## reaction Ru(MeCp)2* → Ru(cyclo[C(CH2)CHCHCHCH])(MeCp)* + H* on Ru(0001) precovered with 1.3 (MeCp) per nm², A = 1.59 nm²
optB88-vdW//rev-vdW-DF2 results
remark: the same calculation in rev-vdW-DF2 missed its lab check on clean surfaces' barriers; any barrier to entering the layer is left out
energy of the transition state relative to the gas-phase reactant: -0.28 eV